Calculated properties

According to DFT (r2SCAN), TiNiCuAl (P63mc) has a cell volume per atom of 13.4 Å3/atom.